We ran r²SCAN+rVV10 on mazorite (barium orthophosphate) and found that its magnetic moment is 0.00 μB/atom.